Relaxed structures from a DFT study of O on C's site at the Si core of the Frank partial of vacancy type in SiC (P63mc)

They can include metastable forms and reference structures, such as a clean host or a free molecule. Learned potentials proposed many of the starting structures, and made any amorphous part.

The defect in the perfect supercell (C383OSi384, charge +1, net moment 1 μB), relaxed in r2SCAN:
768
Lattice="15.992 -20.1532 0 15.992 20.1532 0 0 0 12.3107" pbc="T T T"
C 15.995 -18.248 0.003
C 17.769 -15.73 0
Si 15.992 -15.103 -0.001
C 10.662 -13.226 0
C 15.992 -13.221 0
C 21.323 -13.224 0
Si 14.214 -12.59 0
Si 19.547 -12.589 -0.001
C 8.884 -10.702 0
C 14.215 -10.698 0
C 19.546 -10.698 0
Si 10.661 -10.076 0
Si 15.992 -10.073 0
Si 21.323 -10.075 0
C 10.661 -8.188 0
C 15.992 -8.187 0
C 21.323 -8.187 0
Si 7.108 -7.561 0
Si 12.438 -7.556 0
Si 17.769 -7.555 0
Si 23.1 -7.557 0
C 7.107 -5.664 -0.001
C 12.437 -5.662 0
C 17.769 -5.662 0
C 23.1 -5.663 0
Si 5.33 -5.047 0.001
Si 10.661 -5.04 0
Si 15.992 -5.038 0
Si 21.323 -5.039 0
Si 26.653 -5.042 0
C 5.328 -3.15 -0.001
C 10.659 -3.151 0
C 15.991 -3.15 0
C 21.324 -3.15 0
C 26.656 -3.151 0.001
Si 8.883 -2.521 0
Si 14.214 -2.52 0
Si 19.546 -2.52 0
Si 24.877 -2.521 0
C 3.515 -0.623 0.014
C 8.879 -0.625 0.001
C 14.214 -0.625 0
C 19.547 -0.625 0
C 24.882 -0.625 0
C 30.239 -0.623 0.024
Si 5.329 0.004 0.006
Si 10.66 -0.002 0
Si 15.992 -0.002 0
Si 21.324 -0.002 0
Si 26.654 0.001 0.001
C 5.326 1.89 0.001
C 10.659 1.887 0
C 15.991 1.886 0
C 21.324 1.886 0
C 26.656 1.888 0
Si 7.11 2.521 -0.001
Si 12.438 2.517 0
Si 17.769 2.517 0
Si 23.099 2.518 0
C 7.106 4.414 0
C 12.437 4.412 0
C 17.769 4.411 0
C 23.101 4.412 0
C 28.431 4.417 0
Si 10.661 5.036 0
Si 15.992 5.034 0
Si 21.322 5.035 0
Si 26.651 5.041 0
C 10.66 6.924 0
C 15.992 6.922 0
C 21.323 6.923 0
Si 8.885 7.557 0
Si 14.215 7.552 0
Si 19.546 7.552 0
Si 24.875 7.557 0
C 14.214 9.447 0
C 19.547 9.447 0
C 8.884 9.451 0
Si 10.661 10.073 0
Si 15.992 10.067 -0.001
Si 21.323 10.07 -0.001
C 10.661 11.963 0
Si 12.438 12.589 0
C 12.438 14.488 -0.001
Si 15.995 15.079 0.004
Si 15.093 -17.612 1.539
C 15.104 -15.73 1.539
Si 13.322 -15.107 1.539
Si 18.66 -15.103 1.539
C 13.326 -13.223 1.539
C 18.657 -13.221 1.539
Si 11.548 -12.592 1.539
Si 16.881 -12.588 1.539
C 11.55 -10.7 1.539
C 16.88 -10.697 1.539
C 22.211 -10.7 1.539
Si 7.995 -10.079 1.539
Si 13.326 -10.074 1.539
Si 18.658 -10.073 1.539
C 7.996 -8.19 1.539
C 13.326 -8.187 1.539
C 18.657 -8.186 1.539
C 23.988 -8.189 1.539
Si 9.772 -7.558 1.539
Si 15.103 -7.555 1.539
Si 20.434 -7.556 1.539
Si 25.765 -7.56 1.539
C 9.771 -5.663 1.539
C 15.103 -5.662 1.539
C 20.435 -5.662 1.539
C 25.766 -5.664 1.539
Si 7.995 -5.042 1.539
Si 13.326 -5.039 1.539
Si 18.657 -5.038 1.539
Si 23.988 -5.04 1.539
C 2.715 -3.172 1.539
C 7.992 -3.151 1.539
C 13.325 -3.15 1.539
C 18.658 -3.15 1.539
C 23.99 -3.151 1.539
C 29.324 -3.15 1.539
Si 6.217 -2.523 1.539
Si 11.549 -2.52 1.539
Si 16.88 -2.519 1.539
Si 22.212 -2.52 1.539
Si 27.542 -2.522 1.539
C 6.21 -0.625 1.539
C 11.547 -0.625 1.539
C 16.881 -0.625 1.539
C 22.214 -0.625 1.539
C 27.55 -0.624 1.539
O 0.888 -0.334 1.539
Si 7.995 -0.001 1.539
Si 13.326 -0.002 1.539
Si 18.658 -0.002 1.539
Si 23.989 -0.001 1.539
Si 29.312 0.012 1.539
Si 2.71 0.056 1.539
C 2.662 1.905 1.539
C 7.992 1.887 1.539
C 13.325 1.886 1.539
C 18.658 1.886 1.539
C 23.99 1.887 1.539
C 29.32 1.894 1.539
Si 4.454 2.535 1.539
Si 9.773 2.519 1.539
Si 15.103 2.517 1.539
Si 20.434 2.517 1.539
Si 25.763 2.521 1.539
C 4.441 4.421 1.539
C 9.771 4.412 1.539
C 15.103 4.411 1.539
C 20.435 4.411 1.539
C 25.766 4.414 1.539
Si 7.997 5.039 1.539
Si 13.326 5.035 1.539
Si 18.657 5.034 1.539
Si 23.987 5.037 1.539
C 7.995 6.926 1.539
C 13.326 6.923 1.539
C 18.658 6.922 1.539
C 23.989 6.925 1.539
Si 6.221 7.561 1.539
Si 11.549 7.554 1.539
Si 16.88 7.551 1.539
Si 22.211 7.554 1.539
C 11.548 9.448 1.539
C 16.881 9.446 1.539
C 22.212 9.449 1.539
Si 7.996 10.076 1.539
Si 13.325 10.068 1.539
Si 18.658 10.067 1.539
C 13.324 11.956 1.539
C 18.659 11.957 1.539
Si 15.099 12.579 1.539
Si 20.439 12.583 1.539
C 15.092 14.472 1.539
C 20.441 14.474 1.539
Si 13.324 15.103 1.539
Si 18.654 15.079 1.539
Si 16.881 17.145 1.539
Si 15.97 -20.097 3.118
C 15.995 -18.248 3.075
Si 17.775 -17.611 3.087
C 17.769 -15.73 3.078
Si 15.992 -15.103 3.079
C 10.662 -13.226 3.078
C 15.992 -13.221 3.078
C 21.323 -13.224 3.078
Si 14.214 -12.59 3.078
Si 19.547 -12.589 3.078
C 8.884 -10.702 3.078
C 14.215 -10.698 3.078
C 19.546 -10.698 3.078
Si 10.661 -10.076 3.078
Si 15.992 -10.073 3.078
Si 21.323 -10.075 3.078
C 10.661 -8.188 3.078
C 15.992 -8.187 3.078
C 21.323 -8.187 3.078
Si 7.108 -7.561 3.078
Si 12.438 -7.556 3.078
Si 17.769 -7.555 3.078
Si 23.1 -7.557 3.078
C 7.107 -5.664 3.078
C 12.437 -5.662 3.078
C 17.769 -5.662 3.078
C 23.1 -5.663 3.078
Si 5.33 -5.047 3.077
Si 10.661 -5.04 3.078
Si 15.992 -5.038 3.078
Si 21.323 -5.039 3.078
Si 26.653 -5.042 3.078
C 5.328 -3.15 3.079
C 10.659 -3.151 3.078
C 15.991 -3.15 3.078
C 21.324 -3.15 3.078
C 26.656 -3.151 3.077
Si 3.557 -2.527 3.079
Si 8.883 -2.521 3.078
Si 14.214 -2.52 3.078
Si 19.546 -2.52 3.078
Si 24.877 -2.521 3.077
C 3.515 -0.623 3.064
C 8.879 -0.625 3.077
C 14.214 -0.625 3.078
C 19.547 -0.625 3.078
C 24.882 -0.625 3.077
C 30.239 -0.623 3.054
Si 5.329 0.004 3.072
Si 10.66 -0.002 3.078
Si 15.992 -0.002 3.078
Si 21.324 -0.002 3.078
Si 26.654 0.001 3.077
C 5.326 1.89 3.077
C 10.659 1.887 3.078
C 15.991 1.886 3.078
C 21.324 1.886 3.078
C 26.656 1.888 3.078
Si 7.11 2.521 3.078
Si 12.438 2.517 3.078
Si 17.769 2.517 3.078
Si 23.099 2.518 3.078
Si 28.426 2.526 3.079
C 7.106 4.414 3.078
C 12.437 4.412 3.078
C 17.769 4.411 3.078
C 23.101 4.412 3.078
C 28.431 4.417 3.078
Si 5.333 5.045 3.079
Si 10.661 5.036 3.078
Si 15.992 5.034 3.078
Si 21.322 5.035 3.078
Si 26.651 5.041 3.078
C 10.66 6.924 3.078
C 15.992 6.922 3.078
C 21.323 6.923 3.078
Si 8.885 7.557 3.078
Si 14.215 7.552 3.078
Si 19.546 7.552 3.078
Si 24.875 7.557 3.078
C 14.214 9.447 3.078
C 19.547 9.447 3.078
C 8.884 9.451 3.078
Si 10.661 10.073 3.078
Si 15.992 10.067 3.078
Si 21.323 10.07 3.079
C 10.661 11.963 3.078
C 15.992 11.957 3.079
C 21.324 11.958 3.079
Si 12.438 12.589 3.078
Si 17.771 12.579 3.081
C 12.438 14.488 3.078
C 17.775 14.472 3.088
Si 15.995 15.08 3.074
C 15.968 16.982 3.121
Si 14.213 17.626 3.079
Si 15.098 -17.618 4.626
C 15.105 -15.733 4.617
Si 13.324 -15.109 4.617
Si 18.66 -15.106 4.62
C 13.327 -13.224 4.617
C 18.658 -13.222 4.617
Si 11.548 -12.593 4.617
Si 16.881 -12.589 4.617
C 11.55 -10.7 4.617
C 16.881 -10.698 4.617
C 22.211 -10.7 4.617
Si 7.996 -10.079 4.617
Si 13.326 -10.074 4.617
Si 18.658 -10.073 4.617
C 7.996 -8.19 4.617
C 13.326 -8.187 4.617
C 18.657 -8.187 4.617
C 23.988 -8.188 4.617
Si 9.773 -7.558 4.617
Si 15.103 -7.555 4.617
Si 20.434 -7.556 4.617
Si 25.765 -7.559 4.617
C 9.772 -5.663 4.617
C 15.103 -5.662 4.617
C 20.434 -5.662 4.617
C 25.766 -5.663 4.617
Si 7.996 -5.041 4.617
Si 13.326 -5.039 4.617
Si 18.657 -5.038 4.617
Si 23.988 -5.04 4.617
C 2.663 -3.151 4.614
C 7.993 -3.15 4.617
C 13.325 -3.15 4.617
C 18.658 -3.15 4.617
C 23.99 -3.151 4.616
C 29.32 -3.15 4.616
Si 6.219 -2.524 4.617
Si 11.549 -2.52 4.617
Si 16.88 -2.519 4.617
Si 22.212 -2.52 4.617
Si 27.542 -2.524 4.616
C 0.894 -0.622 4.582
C 6.205 -0.626 4.612
C 11.546 -0.625 4.616
C 16.881 -0.625 4.617
C 22.215 -0.625 4.616
C 27.555 -0.626 4.61
Si 2.669 0.012 4.623
Si 7.992 -0.001 4.614
Si 13.325 -0.002 4.617
Si 18.658 -0.002 4.617
Si 23.99 -0.001 4.616
Si 29.325 0.004 4.619
C 2.666 1.895 4.617
C 7.992 1.887 4.616
C 13.325 1.886 4.617
C 18.658 1.886 4.617
C 23.99 1.887 4.617
C 29.323 1.89 4.614
Si 4.446 2.527 4.62
Si 9.773 2.519 4.617
Si 15.103 2.517 4.617
Si 20.434 2.517 4.617
Si 25.764 2.52 4.617
C 4.442 4.418 4.617
C 9.771 4.412 4.617
C 15.102 4.411 4.617
C 20.435 4.411 4.617
C 25.766 4.413 4.617
Si 7.997 5.039 4.617
Si 13.326 5.035 4.617
Si 18.657 5.034 4.617
Si 23.987 5.037 4.617
C 7.995 6.926 4.617
C 13.326 6.923 4.617
C 18.658 6.922 4.617
C 23.989 6.925 4.617
Si 6.221 7.561 4.617
Si 11.55 7.555 4.617
Si 16.88 7.551 4.617
Si 22.211 7.554 4.617
C 11.549 9.449 4.617
C 16.881 9.446 4.617
C 22.212 9.448 4.617
Si 7.997 10.076 4.617
Si 13.326 10.07 4.617
Si 18.659 10.067 4.618
C 13.325 11.959 4.617
C 18.659 11.955 4.619
Si 15.101 12.583 4.621
Si 20.435 12.588 4.617
C 15.101 14.475 4.622
C 20.435 14.487 4.617
Si 13.329 15.106 4.616
Si 18.66 15.103 4.619
Si 16.881 17.626 4.62
Si 15.988 -20.149 6.155
C 15.995 -18.263 6.154
Si 17.771 -17.625 6.159
C 17.769 -15.735 6.156
Si 15.993 -15.107 6.157
C 10.662 -13.227 6.155
C 15.992 -13.223 6.156
C 21.323 -13.225 6.155
Si 14.214 -12.591 6.156
Si 19.547 -12.59 6.156
C 8.885 -10.702 6.155
C 14.215 -10.699 6.155
C 19.546 -10.698 6.155
Si 10.661 -10.077 6.155
Si 15.992 -10.073 6.156
Si 21.323 -10.075 6.155
C 10.661 -8.188 6.155
C 15.992 -8.187 6.155
C 21.323 -8.187 6.155
Si 7.108 -7.56 6.156
Si 12.438 -7.556 6.155
Si 17.769 -7.555 6.155
Si 23.1 -7.557 6.155
C 7.107 -5.664 6.156
C 12.437 -5.662 6.155
C 17.769 -5.662 6.155
C 23.1 -5.662 6.155
Si 5.332 -5.044 6.156
Si 10.661 -5.039 6.155
Si 15.991 -5.038 6.155
Si 21.323 -5.039 6.155
Si 26.654 -5.041 6.155
C 5.328 -3.151 6.155
C 10.659 -3.15 6.155
C 15.991 -3.15 6.155
C 21.324 -3.15 6.155
C 26.656 -3.15 6.155
Si 3.555 -2.523 6.156
Si 8.883 -2.521 6.155
Si 14.214 -2.52 6.155
Si 19.546 -2.519 6.155
Si 24.877 -2.521 6.155
C 3.549 -0.624 6.153
C 8.877 -0.625 6.154
C 14.213 -0.625 6.155
C 19.548 -0.625 6.155
C 24.884 -0.625 6.154
C 30.213 -0.625 6.152
Si 5.33 0.001 6.156
Si 10.659 -0.002 6.155
Si 15.992 -0.002 6.155
Si 21.324 -0.002 6.155
Si 26.658 -0.001 6.154
C 5.329 1.889 6.155
C 10.658 1.887 6.155
C 15.991 1.886 6.155
C 21.324 1.886 6.155
C 26.657 1.887 6.155
Si 7.109 2.521 6.156
Si 12.438 2.517 6.155
Si 17.769 2.516 6.155
Si 23.1 2.518 6.155
Si 28.429 2.522 6.157
C 7.107 4.414 6.155
C 12.437 4.412 6.155
C 17.768 4.411 6.155
C 23.101 4.412 6.155
C 28.432 4.414 6.155
Si 5.333 5.043 6.156
Si 10.661 5.036 6.155
Si 15.991 5.034 6.155
Si 21.322 5.035 6.155
Si 26.652 5.039 6.155
C 10.661 6.925 6.155
C 15.992 6.922 6.155
C 21.324 6.923 6.156
Si 8.885 7.558 6.155
Si 14.215 7.553 6.155
Si 19.546 7.552 6.156
Si 24.876 7.557 6.155
C 14.215 9.448 6.156
C 19.547 9.447 6.156
C 8.884 9.452 6.155
Si 10.662 10.074 6.155
Si 15.993 10.068 6.156
Si 21.323 10.071 6.156
C 10.661 11.964 6.155
C 15.993 11.958 6.157
C 21.323 11.962 6.156
Si 12.438 12.592 6.155
Si 17.77 12.588 6.156
C 12.439 14.49 6.155
C 17.77 14.487 6.156
Si 15.992 15.105 6.154
C 15.995 17.003 6.155
Si 14.217 17.629 6.155
Si 15.103 -17.629 7.694
C 15.105 -15.738 7.694
Si 13.326 -15.112 7.694
Si 18.66 -15.108 7.694
C 13.327 -13.226 7.694
C 18.658 -13.223 7.694
Si 11.549 -12.594 7.694
Si 16.881 -12.59 7.694
C 11.55 -10.701 7.694
C 16.881 -10.698 7.694
C 22.211 -10.7 7.694
Si 7.996 -10.079 7.694
Si 13.326 -10.075 7.694
Si 18.658 -10.073 7.694
C 7.996 -8.19 7.694
C 13.326 -8.187 7.694
C 18.657 -8.187 7.694
C 23.988 -8.188 7.694
Si 9.773 -7.558 7.694
Si 15.103 -7.555 7.694
Si 20.434 -7.556 7.694
Si 25.765 -7.559 7.694
C 9.772 -5.663 7.694
C 15.103 -5.662 7.694
C 20.434 -5.662 7.694
C 25.766 -5.663 7.694
Si 7.996 -5.041 7.694
Si 13.326 -5.038 7.694
Si 18.657 -5.038 7.694
Si 23.988 -5.039 7.694
C 2.666 -3.152 7.694
C 7.993 -3.151 7.694
C 13.325 -3.15 7.694
C 18.658 -3.15 7.694
C 23.99 -3.15 7.694
C 29.322 -3.151 7.694
Si 6.218 -2.522 7.694
Si 11.548 -2.52 7.694
Si 16.88 -2.519 7.694
Si 22.212 -2.52 7.694
Si 27.543 -2.522 7.694
C 0.891 -0.626 7.694
C 6.213 -0.625 7.694
C 11.545 -0.625 7.694
C 16.881 -0.625 7.694
C 22.216 -0.625 7.694
C 27.548 -0.625 7.694
Si 2.666 0.003 7.694
Si 7.994 -0.001 7.694
Si 13.325 -0.002 7.694
Si 18.658 -0.002 7.694
Si 23.992 -0.002 7.694
Si 29.319 0 7.694
C 2.665 1.89 7.694
C 7.993 1.888 7.694
C 13.325 1.886 7.694
C 18.658 1.886 7.694
C 23.991 1.886 7.694
C 29.322 1.888 7.694
Si 4.444 2.524 7.694
Si 9.773 2.519 7.694
Si 15.103 2.517 7.694
Si 20.434 2.517 7.694
Si 25.765 2.519 7.694
C 4.442 4.416 7.694
C 9.771 4.413 7.694
C 15.102 4.411 7.694
C 20.435 4.411 7.694
C 25.767 4.413 7.694
Si 7.997 5.039 7.694
Si 13.326 5.035 7.694
Si 18.657 5.034 7.694
Si 23.988 5.037 7.694
C 7.996 6.926 7.694
C 13.326 6.923 7.694
C 18.658 6.922 7.694
C 23.989 6.925 7.694
Si 6.221 7.56 7.694
Si 11.55 7.555 7.694
Si 16.881 7.551 7.694
Si 22.211 7.554 7.694
C 16.882 9.446 7.694
C 22.212 9.449 7.694
C 11.55 9.45 7.694
Si 7.997 10.076 7.694
Si 13.327 10.072 7.694
Si 18.658 10.069 7.694
C 13.327 11.963 7.694
C 18.658 11.96 7.694
Si 15.104 12.59 7.694
Si 20.435 12.591 7.694
C 15.105 14.489 7.694
C 20.434 14.488 7.694
Si 13.328 15.11 7.694
Si 18.658 15.108 7.694
Si 16.882 17.626 7.694
Si 15.988 -20.149 9.233
C 15.995 -18.263 9.235
Si 17.771 -17.625 9.229
C 17.769 -15.735 9.233
Si 15.993 -15.107 9.231
C 10.662 -13.227 9.233
C 15.992 -13.223 9.233
C 21.323 -13.225 9.233
Si 14.214 -12.591 9.233
Si 19.547 -12.59 9.232
C 8.885 -10.702 9.233
C 14.215 -10.699 9.233
C 19.546 -10.698 9.233
Si 10.661 -10.077 9.233
Si 15.992 -10.073 9.233
Si 21.323 -10.075 9.233
C 10.661 -8.188 9.233
C 15.992 -8.187 9.233
C 21.323 -8.187 9.233
Si 7.108 -7.56 9.233
Si 12.438 -7.556 9.233
Si 17.769 -7.555 9.233
Si 23.1 -7.557 9.233
C 7.107 -5.664 9.233
C 12.437 -5.662 9.233
C 17.769 -5.662 9.233
C 23.1 -5.662 9.233
Si 5.332 -5.044 9.233
Si 10.661 -5.039 9.233
Si 15.991 -5.038 9.233
Si 21.323 -5.039 9.233
Si 26.654 -5.041 9.233
C 5.328 -3.151 9.233
C 10.659 -3.15 9.233
C 15.991 -3.15 9.233
C 21.324 -3.15 9.233
C 26.656 -3.15 9.233
Si 3.555 -2.523 9.232
Si 8.883 -2.521 9.233
Si 14.214 -2.52 9.233
Si 19.546 -2.519 9.233
Si 24.877 -2.521 9.233
C 3.549 -0.624 9.236
C 8.877 -0.625 9.235
C 14.213 -0.625 9.233
C 19.548 -0.625 9.233
C 24.884 -0.625 9.235
C 30.213 -0.625 9.236
Si 5.33 0.001 9.232
Si 10.659 -0.002 9.234
Si 15.992 -0.002 9.233
Si 21.324 -0.002 9.233
Si 26.658 -0.001 9.234
C 5.329 1.889 9.233
C 10.658 1.887 9.233
C 15.991 1.886 9.233
C 21.324 1.886 9.233
C 26.657 1.887 9.234
Si 7.109 2.521 9.232
Si 12.437 2.517 9.233
Si 17.769 2.516 9.233
Si 23.1 2.518 9.233
Si 28.429 2.522 9.232
C 7.107 4.414 9.233
C 12.437 4.412 9.233
C 17.768 4.411 9.233
C 23.101 4.412 9.233
C 28.432 4.414 9.233
Si 5.333 5.043 9.232
Si 10.661 5.036 9.233
Si 15.991 5.034 9.233
Si 21.322 5.035 9.233
Si 26.652 5.039 9.233
C 10.661 6.925 9.233
C 15.992 6.922 9.233
C 21.324 6.923 9.233
Si 8.885 7.558 9.233
Si 14.215 7.553 9.233
Si 19.546 7.552 9.232
Si 24.876 7.557 9.233
C 14.215 9.448 9.233
C 19.547 9.447 9.232
C 8.884 9.452 9.233
Si 10.662 10.074 9.233
Si 15.993 10.068 9.232
Si 21.323 10.071 9.233
C 10.661 11.964 9.233
C 15.993 11.958 9.231
C 21.323 11.962 9.233
Si 12.438 12.592 9.233
Si 17.77 12.588 9.233
C 12.439 14.49 9.233
C 17.77 14.487 9.232
Si 15.992 15.105 9.235
C 15.995 17.003 9.233
Si 14.217 17.629 9.234
Si 15.098 -17.618 10.762
C 15.105 -15.733 10.772
Si 13.324 -15.109 10.771
Si 18.66 -15.106 10.769
C 13.327 -13.224 10.772
C 18.658 -13.222 10.771
Si 11.548 -12.593 10.772
Si 16.881 -12.589 10.771
C 11.55 -10.7 10.772
C 16.881 -10.698 10.772
C 22.211 -10.7 10.772
Si 7.996 -10.079 10.772
Si 13.326 -10.074 10.772
Si 18.658 -10.073 10.772
C 7.996 -8.19 10.772
C 13.326 -8.187 10.772
C 18.657 -8.187 10.772
C 23.988 -8.188 10.772
Si 9.773 -7.558 10.772
Si 15.103 -7.555 10.772
Si 20.434 -7.556 10.772
Si 25.765 -7.559 10.772
C 9.772 -5.663 10.772
C 15.103 -5.662 10.772
C 20.434 -5.662 10.772
C 25.766 -5.663 10.772
Si 7.996 -5.041 10.772
Si 13.326 -5.039 10.772
Si 18.657 -5.038 10.772
Si 23.988 -5.04 10.772
C 2.663 -3.151 10.775
C 7.993 -3.15 10.772
C 13.325 -3.15 10.772
C 18.658 -3.15 10.772
C 23.99 -3.151 10.772
C 29.32 -3.15 10.773
Si 6.219 -2.524 10.771
Si 11.549 -2.52 10.772
Si 16.88 -2.519 10.772
Si 22.212 -2.52 10.772
Si 27.542 -2.524 10.772
C 0.894 -0.622 10.806
C 6.205 -0.626 10.777
C 11.546 -0.625 10.772
C 16.881 -0.625 10.772
C 22.215 -0.625 10.772
C 27.555 -0.626 10.778
Si 2.669 0.012 10.765
Si 7.992 -0.001 10.774
Si 13.325 -0.002 10.772
Si 18.658 -0.002 10.772
Si 23.99 -0.001 10.772
Si 29.325 0.004 10.77
C 2.666 1.895 10.771
C 7.992 1.887 10.772
C 13.325 1.886 10.772
C 18.658 1.886 10.772
C 23.99 1.887 10.772
C 29.323 1.89 10.774
Si 4.446 2.527 10.769
Si 9.773 2.519 10.772
Si 15.103 2.517 10.772
Si 20.434 2.517 10.772
Si 25.764 2.52 10.771
C 4.442 4.418 10.772
C 9.771 4.412 10.772
C 15.102 4.411 10.772
C 20.435 4.411 10.772
C 25.766 4.413 10.772
Si 7.997 5.039 10.771
Si 13.326 5.035 10.772
Si 18.657 5.034 10.772
Si 23.987 5.037 10.772
C 7.995 6.926 10.772
C 13.326 6.923 10.772
C 18.658 6.922 10.772
C 23.989 6.925 10.772
Si 6.221 7.561 10.771
Si 11.55 7.555 10.772
Si 16.88 7.551 10.772
Si 22.211 7.554 10.771
C 11.549 9.449 10.772
C 16.881 9.446 10.771
C 22.212 9.448 10.771
Si 7.997 10.076 10.772
Si 13.326 10.07 10.772
Si 18.659 10.067 10.77
C 13.325 11.959 10.771
C 18.659 11.955 10.769
Si 15.101 12.583 10.768
Si 20.435 12.588 10.771
C 15.101 14.475 10.766
C 20.435 14.487 10.771
Si 13.329 15.106 10.772
Si 18.66 15.103 10.769
Si 16.881 17.626 10.768
Si 15.97 -20.097 12.27
Si 17.775 -17.611 12.301
Si 3.557 -2.527 12.309
Si 28.426 2.526 12.309
Si 5.333 5.045 12.309
C 15.992 11.957 12.309
C 21.324 11.958 12.309
Si 17.771 12.579 12.307
C 17.775 14.472 12.3
C 15.968 16.982 12.268
Si 14.213 17.626 12.309
